Computed values

- α-cristobalite SiO2(101) surface with 4.9 single silanol groups per nm², band of the rock of CH3 bonded to Si (the 3rd highest in wavenumber of 3 such; one mode per cell) at the reacting site before the step O-SiMe3* + MgCp2 → O-Mg(C5H5)* + Si(C5H5)Me3 (earlier: SiMe3(NMe2) binds at O-H and loses NMe2 as HNMe2), 1.6 nm² cell: r²SCAN+rVV10 (remark: such values missed their lab check in r2SCAN+rVV10; less sure, as it couples to atoms that were held) band position (harmonic approximation) 665 cm⁻¹, harmonic wavenumber with deuterium substituted for hydrogen 501 cm⁻¹
- CHC* → CH* + C* on N-precovered Ir(111) (5.8 N/nm²), 1.03 nm² cell: harmonic transition-state theory on r²SCAN+rVV10//rev-vdW-DF2 (remark: the same calculation in rev-vdW-DF2 missed its lab check on clean surfaces' barriers) log10(k_rev/s⁻¹) at 300 °C, per site at unit coverages 1.1
- SiH2I adsorbed on a CoSi(100) surface terminated by cobalt and silicon and already carrying 1.9 cyclopentadienyl ligands per square nanometer, 1.56 nm² cell: RPBE//rev-vdW-DF2 (remark: the same calculation in rev-vdW-DF2 missed its lab check on clean surfaces; the clean surface's cell may differ in width) E_ads − E_ads(clean surface), positive if weaker 0.27 eV
- VCl4 + (CH3)2NNH2 → V(CH3N(CH3)NH)Cl3 + HCl (protonolysis, gas phase): transition-state theory with Eckart tunneling on ωB97M-V//ωB97X-D3(BJ) (remark: this method missed its lab check on rates; overstated, as the saddle lies below the reactants) common logarithm of the high-pressure limiting rate coefficient in cm³ molecule⁻¹ s⁻¹ at 100 °C -12.7, common logarithm of the high-pressure limiting rate coefficient in cm³ molecule⁻¹ s⁻¹ at 200 °C -13.2, common logarithm of the high-pressure limiting rate coefficient in cm³ molecule⁻¹ s⁻¹ at 300 °C -13.4, common logarithm of the high-pressure limiting rate coefficient in cm³ molecule⁻¹ s⁻¹ at 400 °C -13.6
- wet-etch step in which H3PO4 in water breaks the Si-O bond of the SiO2 cluster model Si(OH)2F-OSi(OH)3, 6 further explicit waters, etchant at 1 mol/L, associative path: ωB97M-V/SMD//B3LYP-D4 (remark: this method missed its lab check) ΔG‡(25 °C, largest rise from reactants or any earlier minimum) 57.4 kJ mol⁻¹, log10(k_Eyring/s⁻¹) per bond at 25 °C with 1 mol/L etchant 2.7, dilute-limit log k at 25 °C (k = second-order Eyring rate constant per bond in M⁻¹ s⁻¹) 2.7
- Os2Al3 (space group I4/mmm), free-standing 0.63 nm diameter [110] nanowire, 10 atoms per repeat, as Al6Os4: PBEsol on rescaled r²SCAN geometries (remark: functionals differ widely on its moments) max. site magnetic moment 0.00 Bohr magnetons
- alpha-Al2O3 (space group R-3c), Ga on Al's site next to Zr on Al's site, charge 0, spin 1/2, about C1 symmetry, nucleus: Al with 6 O at 1.84 to 2.01 Å, 3.5 Å from the atom with the most spin: r²SCAN on HSE06 geometries (remark: this charge is never the stable one) quadrupole coupling constant C_Q(²⁷Al) -5.83 MHz, net spin within the atom's Voronoi cell 0.005 electrons
- Ru(0001) with one hcp-bound O atom per four top-layer Ru atoms (2×2 periodicity), C atom (bonded to 3 H and F) of intact adsorbed CH3F, coverage 0.99 per nm²: PBEsol ΔSCF on r²SCAN+rVV10 geometries (remark: not checked against measurements) C 1s CLS (reference: C bonded to 3 H and F in CH3F gas, WF of the adsorbate-free surface added) -1.67 eV
- 3C-SiC (space group F-43m), Cu on Si's site, 3C polytype, charge -2, spin 1/2, about C1 symmetry, nucleus: Cu with 4 C at 2.01 to 2.04 Å, part of the defect and with the most spin: DD-PBE0 on HSE06 geometries (remark: transition-metal guests' couplings missed their lab check; much of the isotropic part may be the PAW potential's error; the orbital term is left out, and may be large) isotropic hyperfine coupling constant a_iso for ⁶³Cu -129 MHz
- HfO2 (space group Pca21), N on O's site next to interstitial H, charge -1, spin 1/2, on the O site with 3 Hf at a mean 2.10 Å, about C1 symmetry, nucleus: Hf with 7 O at 2.06 to 2.26 Å, with the most spin: r²SCAN on HSE06 geometries (remark: hardly checked against measurements for such a metal; this charge is never the stable one; the electron may be partly the host's own; the orbital term is left out, and may be large; the isotropic part lacks core polarization) ¹⁷⁷Hf isotropic hyperfine parameter a_iso -7.60 MHz, axial part (A∥ − A_iso)/2 of the ¹⁷⁷Hf hyperfine tensor 7.91 MHz
- H-terminated Ge(100)-(2×1) (one H per dimer atom), etch step (*Ge)2(*GeH)Ge(OH) + HF(g) → (*Ge)(*GeH)GeF(OH) + *GeH (HF breaking the Ge-Ge back bond), 1.28 nm² cell: rev-vdW-DF2//r²SCAN+rVV10 (remark: r2SCAN+rVV10 missed its lab check on barriers) barrier height ΔE‡ above the adsorbed pre-reaction complex 1.73 eV, transition-state energy relative to the separated reactants 1.09 eV, reverse barrier 0.99 eV
- beta-Ga2O3, C-vacancy pair (C_{O}–v_{O}), on the O site with 3 Ga neighbours at a mean 1.91 Å and the O site with 4 Ga neighbours at a mean 2.01 Å, net spin 0 μB at charge +2 and 1 μB at charge +1, in a metastable form at charge +2: DD-r²SCAN (remark: one charge is never the lowest (negative U); the host also self-traps holes; such values missed their lab check) emission FWHM at 0 K for hole capture in charge state +1 0.53 eV
- H-terminated Si(100)-(2×1) (one H per dimer atom), etch step (*Si)2(*SiH)SnH + HCl(g) → (*Si)(*SiH)SnHCl + *SiH (HCl breaking the Sn-Si back bond; Sn in place of the reacting Si atom), 1.18 nm² cell: HSE06-D3(BJ)//r²SCAN+rVV10 (remark: its k-points omit Γ, so the gap may be too wide) calculated thin-slab energy gap before the reaction step, taking surface states into account 2.08 eV, position of the slab's highest filled level prior to reaction, with the vacuum level set to zero -5.39 eV, lowest unoccupied level of the slab relative to the vacuum level before reaction -3.31 eV, calculated post-step slab gap (thin slab, incl. surface states, free of gaseous products) 2.18 eV, highest occupied eigenvalue of the reacted slab, referenced to the vacuum level, with no gas-phase products present -5.87 eV, lowest unoccupied energy level of the slab relative to vacuum after the reaction step and removal of any gaseous product -3.68 eV
- perovskite-type SrZrO3 in which cadmium replaces 1 of the strontium atoms in 8 formula units, stress-free, space group Pm: DD-PBE0 on r²SCAN+rVV10 geometries (remark: not checked against measurements) calculated band gap E_g 5.67 eV
- parallel bilayer of GaSe-type AlS in AbbA BccB stacking, sites lettered from the bottom, anions in capitals: r²SCAN+rVV10 (remark: not checked against measurements) E_VBM − E_vac (top-side vacuum, k at 0.27 of Γ→K) -6.215 eV, layer-projected weight of the valence band maximum (VBM) on layer 1 from the bottom 51 %, layer-projected weight of the valence band maximum (VBM) on layer 2 from the bottom 49 %, M-point conduction-band minimum (CBM) measured from the upper-surface vacuum level -4.098 eV, fraction of the CBM state localized on layer 1 from the bottom 39 %, fraction of the CBM state localized on layer 2 from the bottom 61 %
- atomic N on the Si-terminated ZrSi2(021) surface, axes c < a < b, the most weakly bound atom of an adsorbed layer of 4.9 N atoms/nm² (3 per cell), with the others left on the surface, most stable site: rev-vdW-DF2 largest N-induced displacement of a host atom (all N atoms in the cell combined) 0.70 Å, lattice distortion energy of the host per cell, induced by all N atoms together 2.05 eV
- self-supporting (101)-cut sheet of tetragonal anatase (I41/amd) TiO2 made up of 6 layers of cations, 2×1 cell, bare, doped with 1 Ce for Ti per 39 Å² cell, dopants in the middle layers: r²SCAN on r²SCAN+rVV10 geometries (remark: not checked against measurements) solution energy (taking up fluorite CeO2 and giving off rutile TiO2) 2.063 eV per Ce, abs. change in face-to-face E_vac offset (doped vs. undoped) 0.03 eV
- AlN, B-N pair (B_{Al}–N_{i}), charge +2, Cs symmetry: HSE06 at r²SCAN's lattice average B–N bond length over 3 bonds to the defect B 1.459 Å, average distance between the defect N atom and 2 neighboring N atoms 1.402 Å
- amorphous GaZnO_x (Ga/Zn = 1/1), Ga atom (bonded to 4 O; 3.83 Å from the defect) at an O vacancy holding one H (charge -1; as H on metal; the missing O was bonded to 1 Ga and 2 Zn; nearest metals Zn at 1.5 Å, Zn at 2.1 Å, Ga at 2.7 Å, Ga at 2.9 Å and Ga at 3.4 Å): r²SCAN (remark: not checked against measurements; a learned potential made the glass; metals trap two of the electrons; without the cell's charged background, about 0.2 eV higher per unit of positive charge; with the core hole its sign may differ) ΔE_B(Ga 1s, initial state) with respect to the pristine-film Ga average 0.14 eV, initial-state Ga 1s core-level shift (CLS) from the same atom's binding energy in the pristine structure 0.12 eV
- amorphous-phase SnO2, reaction Sn-O + NH3 → Sn-NH2 + H-O of one molecule with one Sn-O bond, at one 2.07 Å bond picked as typical, with the attacked Sn bonded to 5 O, and the leaving O to 3 Sn at angles of 113° and 128° to the bond: r²SCAN+rVV10 (remark: this method missed its lab check on reaction energies; a learned potential made the glass; other bonds change too; the search is unsure in glasses with a metal; the attacked bond doesn't fully break; includes a lasting rearrangement of the glass) Gibbs energy of reaction Δ_rG (25 °C, all partial pressures 1 bar) 2.47 eV, Gibbs energy of reaction Δ_rG (400 °C, all partial pressures 1 bar) 3.15 eV, Gibbs energy of reaction Δ_rG (900 °C, all partial pressures 1 bar) 4.02 eV
- tetragonal (P42/nmc) phase of Hf0.25Zr0.75O2 doped with Mg on 6.25% of cation sites, with 3.12% of the O sites vacant for charge compensation, stress-free, one quasi-random Zr23Hf7Mg2O62 cell: GGA-PBEsol (remark: the same calculation in r2SCAN+rVV10 missed its lab check) mean static dielectric constant at fixed strain 43.6, minimum principal value of the static relative permittivity tensor at fixed strain 22.0, intermediate principal component of the static permittivity tensor (clamped) 42.0, largest principal static dielectric constant at fixed strain 66.8
- bare W(110) facet, reaction WF4* → WF3* + F* (further dissociation; following WF6 → WF5* + F* and then WF5* → WF4* + F*; the grafted W is bonded to four W of the surface), 1.13 nm² cell: r²SCAN+rVV10 (remark: not checked against measurements) energy of reaction -0.19 eV, reaction energy for forming the product at the most favorable site found -0.31 eV
- gaseous IrHCl3I: r²SCAN-D4//ωB97X-D3(BJ) (remark: the singlet is spin-contaminated, so the true gap may be twice this; strong spin-orbit coupling is left out) singlet energy relative to the triplet 5.1 kJ mol⁻¹
- GaN, Fe-O pair (Fe_{Ga}–O_{N}), charge +1, spin 5/2, about Cs symmetry, nucleus: Ga with 4 N at 1.94 to 1.96 Å, 3.17 Å from the atom with the most spin, mean of 2 alike: r²SCAN on HSE06 geometries (remark: the isotropic part lacks core polarization; in a test radical the isotropic part was over 25% off the all-electron value) gallium-69 contact hyperfine constant 5.81 MHz, ⁶⁹Ga anisotropic hyperfine parameter b (A∥ = a + 2b) 1.15 MHz
- amorphous-phase Hf2Si2O5N2, one He atom: r²SCAN+rVV10 (remark: not checked against measurements; a learned potential made the glass) median percolation barrier for permeation through 5 glass cells, each measured from the free gas 0.85 eV, ZPE-corrected permeation barrier (highest point on the lowest-barrier path through the glass, relative to the free gas, median of 5 cells) 0.91 eV
- NbC (space group Fm-3m), Au diffusion via vacancies, on Nb's site, paired with a vacancy of Nb: r²SCAN Bader charge of Au in the lowest-energy configuration -0.50 e, Au magnetic moment in the lowest-energy configuration 0 Bohr magnetons, relaxation volume Ω_rel of the lowest-energy state 1.1 Å3, shortest Au-C distance in the lowest-energy state 2.50 Å, shortest Au-Nb distance in the lowest-energy state 2.73 Å
- gas-phase ligand exchange between TaI5 and BCl3 to form TaClI4 and BCl2I: ωB97X-D3(BJ) entropy of reaction at 298 K and 1 bar 20.5 J/(mol K), zero-point energy correction to the reaction enthalpy -0.6 kJ mol⁻¹
- wurtzite ZnO with Zr on 4.17% of the cation sites and compensating vacancies on 4.17% of the cation sites, stress-free, one quasi-random Zn44Zr2O48 cell, uniform polarization reversal through the layered hexagonal structure: r²SCAN+rVV10 (remark: not checked against measurements) energy barrier for polarization reversal 74.5 meV per formula unit, ΔE between final and initial polarization states, E_final − E_initial, with dopants kept on their original sites 17.1 meV per formula unit, P_s along c (ΔP/2) 76.9 μC cm⁻²
- O vacancy near the interface of ZrO2/SiO2 on the Si(001) substrate, 0.8 Å into the amorphous SiO2 from interface 3, the second interface of SiO2 with ZrO2, at a site bonded to 1 Si + 2 Zr: TASK (remark: one site in one model; a nearby site is lower; a lower state of another sort isn't counted; not converged with the cell's size; the same calculation in HSE06 missed its lab check) effective correlation energy U_eff at charge state +1 -0.11 eV
- hydroxylated wz-ZnO(0001) (5.6 μ-OH nm⁻²), surface Zn atom (bonded to 3 O, and to C of the adsorbate; 1.0 Å below the adsorbate-free surface's top heavy atom) beside reacted AlMe3 (split into C2H6Al (on O) and CH3 (on Zn)), coverage 0.92 per nm²: PBEsol ΔSCF on r²SCAN+rVV10 geometries (remark: its lab check passed, but had no case like this; the slab has an unscreened polarization field; the slab's own field lowers the top's lines by roughly 0.2 eV against the substrate's; its calibration, in a metal, may not carry over; other products may be lower) Zn 2p3/2 core-level binding energy (CLBE, from the surface's pre-adsorption vacuum level, aligned to one measured peak) 1023.80 eV
- Mo3Si (space group Pm-3n), substitutional Li impurity at the Si site (Li_{Si}): RPBE on r²SCAN geometries (remark: not checked against measurements) heat of solution of lithium (references: bulk Li and bulk Si) 1.96 eV
- interstitial Si near the interface of Si4O5N2 on Si(001), 1.6 Å into the Si from interface 1, bonded to 1 N + 1 O + 1 Si at charge +2, bonded to 2 Si at charge -1: HSE (remark: one site in one model; one charge is only metastable; the defect moves or rebonds away from this site; its depth differs with its charge; this method missed its lab check) trap energy E_T − E_V for the +2/0 transition, referenced to the Si valence band -0.14 eV, trap depth below the Si conduction band, +2/0 transition 1.27 eV, (+2/0) charge transition level above the VBM of amorphous Si4O5N2 2.35 eV, depth of the (+2/0) defect level below the conduction band edge of amorphous Si4O5N2 3.65 eV, trap energy E_T − E_V for the 0/-1 transition, referenced to the Si valence band 2.07 eV, trap depth below the Si conduction band, 0/-1 transition -0.95 eV